Simulation summary

Task: estimate the rigid-ion Morse (force field) result for Sr3Sc2O6 in I4/mmm, No. 139 (remark: without LO-TO splitting).
Answer: top zone-centre optical mode 750 cm⁻¹

Task: estimate the BLYP result for Zr2NbSb in P4/mmm, No. 123 (remark: doubtful: it includes the strain energy of another functional's geometry).
Answer: formation energy -0.2 eV per atom

Q: What does vdW-DF-C09 give for ordered Al0.5In0.25Ga0.25Se0.5S0.5 in Cm, No. 8 (Cm order with 67% unlike pairs) (remark: doubtful: it includes the strain energy of another functional's geometry)?
A: The formation energy is -0.7 eV per atom.

Task: estimate the PET-OMAD-S (machine-learned potential) result for Rb2TiClBr5 in I4mm, No. 107.
Answer: VRH shear modulus G 7.34 GPa, VRH-averaged elastic modulus E 18.72 GPa, C11 24.83 GPa, C12 6.12 GPa, C13 10.53 GPa and C33 20.73 GPa

Task: estimate the ωB97X result for Ga2BiSb in P-4m2, No. 115 (P-4m2 order with 17% unlike pairs).
Answer: computed bandgap 2.2 eV

Q: What does DFT (LDA) give for full-Heusler MnCo2Al (+1.5% biaxial strain in the (001) plane, other dimensions held)?
A: The orbital contribution to the magnetic moment of the most magnetic element is 0.027 μ_B.

Q: What does DFT-PBEsol give for Fe9CoPt2 in C2/m, No. 12 (+4.5% biaxial strain in the (001) plane, other dimensions held)?
A: The ⟨dNN⟩ is 2.502 angstrom, the shortest Fe–neighbor distance in the first coordination shell is 2.451 angstrom and the longest Fe bond length in the first coordination shell is 3.112 angstrom.

Task: estimate the HSE06+D3 result for ordered In0.5Al0.5S0.25Te0.75 in P3m1, No. 156.
Answer: computed lowest direct bandgap 1.232 eV and hole conductivity effective mass (directional harmonic mean) 0.383 mₑ

Q: What does rVV10 give for Y3C in R-3m, No. 166 (remark: doubtful: it includes the strain energy of another functional's geometry)?
A: The formation energy is -0.2 eV per atom.

Task: estimate the PET-OMat-S (machine-learned potential) result for magnesium germanium diphosphide (MgGeP2) in Fdd2, No. 43.
Answer: volume 23 Å³/atom

Q: What does DFT-HSE06 give for Ti4CoNiAl5 in Pm (-2% biaxial strain in the (010) plane)?
A: The electronic density of states near the Fermi level (within about 0.4 eV) is 0.382 states/eV per atom and the average in-plane stress (σxx + σyy)/2 (tensile > 0) is -4.814 GPa.

Q: What does PET-MAD-S 1.6 (machine-learned potential) give for In4Ga2P5As in P3m1, No. 156 (+4.5% uniaxial strain along [1-100])?
A: The energy relative to the unstrained structure is 13.15 meV/atom and the uniaxial normal stress (compression negative) is 3.944 GPa.